Calculated properties

- Nb3WSi2C6 in P3m1, Ta substituting for Nb (site 1 of 3), 1 in 9: PBEsol substitution energy -0.20 eV
- FrLuS₂ in #194, (11-20) face, thickness t = 6.0 Å: HSE12 computed VBM–CBM gap 2.92 eV
- Fe2Si in P-3m1: PBEsol+DMFT highest long-lived on-site d-electron moment in the paramagnetic (PM) phase 2.317 μB, maximum instantaneous local moment of a d shell 2.585 μB
- O₅PVZn in #15, neutral vacancy on the P sublattice, periodic cell with 32 atoms: r²SCAN+D3(BJ) total spin magnetic moment of the cell 3 μB, maximum local spin moment 0.787 μB
- titanium orthosilicate (TiSiO₄) in #47: LDA+U (remark: doubtful) CBM effective mass 1.12 m0
- Nb5Au2 in I4/mmm, neutral Nb vacancy (next to 14 Nb), 35-atom cell, Nb-rich: vdW-DF2 (remark: doubtful: it includes the strain energy of another functional's geometry) ΔEf 3.00 eV
- W2SSe3 in Imm2: r²SCAN+rVV10 computed maximum gap around the Fermi energy 1.121 eV, computed E_gap (HOMO-LUMO) 1.121 eV
- S₃TeW₂ in #12, 2D slab, 4 monolayers: HISS computed VBM–CBM gap 1.33 eV